HSE06 (partly with r2SCAN force constants) + T-matrix and Boltzmann transport gives Cr on the C site in 3C-CSi in F-43m, no. 216 (charge +2, 2 unpaired electrons, Cr relaxed off the site, like an interstitial beside a vacancy, no free-carrier scattering, 1e20 defects/cm³) (remark: the same calculation in r2SCAN missed its lab check on dopants that give free carriers; the defect's scattering is probably a little low; leaves out scattering by the defect's spin or reorientation; from a small supercell, whose images affect the defect strongly; the force constants are rough) a ⟨τph-def⁻¹⟩ at 2 THz (IFC perturbation only) of 1.0 ns⁻¹, a ⟨τph-def⁻¹⟩ at 3 THz (IFC perturbation only) of 9.5 ns⁻¹, a ⟨τph-def⁻¹⟩ at 4 THz (IFC perturbation only) of 140 ns⁻¹, a ⟨τph-def⁻¹⟩ at 6 THz (IFC perturbation only) of 190 ns⁻¹, a ⟨τph-def⁻¹⟩ at 8 THz (IFC perturbation only) of 210 ns⁻¹ and a ⟨τph-def⁻¹⟩ at 12 THz (IFC perturbation only) of 170 ns⁻¹.